Simulation summary

rigid-ion Morse (force field) run on Ca2ZrSnO6 (Pmm2) finished: shear modulus (Hill average) = 75.23 GPa, Young's modulus (Hill average) = 193.3 GPa, Poisson's ratio (Hill average) = 0.285, longitudinal speed of sound in a polycrystal = 7.296 km/s, transverse speed of sound in a polycrystal = 4.002 km/s, elastic Debye temperature = 555.8 K
PET-OMAD-S (machine-learned potential) run on rhombohedral GeRu4Si3 (No. 146) finished: shear modulus (Hill average) = 86.11 GPa, Young's modulus (Hill average) = 224.3 GPa, elastic constant C11 = 322.8 GPa, elastic constant C12 = 134.4 GPa, elastic constant C13 = 113.9 GPa, elastic constant C33 = 333.5 GPa